SG4 run on Zr5Zn (P4/mmm) finished: calculated VBM–CBM gap = 0.0 eV
HISS run on Lu2Te3 (R-3, No. 148) finished: calculated VBM–CBM gap = 1.9 eV